Within DFT-r2SCAN, the tetragonal CoGa$_2$Al$_2$ (100) surface in P4mm, No. 99 (no spin) is found to have a vacuum work function of 4.17 eV. Within DFT-r2SCAN, Zr4Ru2N in Fd-3m is found to have a density ρ of 8.17 g/cm^3, a decomposition energy ΔE$_d$ (compound minus competing phases) of 64 meV atom⁻¹, a crystal binding energy relative to isolated atoms of 6.66 eV atom⁻¹ and a density of states at the Fermi level of 0.37 per eV per atom. orthorhombic TaVB$_2$ in Pbcm, No. 57 was studied in DFT-r2SCAN, where its magnetic moment per atom equals 0.00 μB/atom. Within r²SCAN+rVV10, triclinic LiAcMo$_6$Se$_6$S$_2$ in P1, No. 1 is found to have a cell volume per atom of 20.1 Å³/atom. Within r²SCAN+D4, the trigonal Bi$_{20}$Se$_3$ (0001) surface in P$\bar{3}$m1, No. 164 is found to have a surface energy per unit area of 0.19 J/m2. Pt3AuBi5Te3 in P3m1 was studied in r²SCAN+D4, where its cell volume per atom equals 26.6 Å³/atom. Within DFT-PBEsol, the (150) surface of HfZn in Cmcm is found to have a vacuum work function of 4.06 eV. orthorhombic LaMoN$_3$ in Pna2$_1$, No. 33 was studied in DFT-r2SCAN, where its magnetic moment per atom equals 0.00 μB/atom.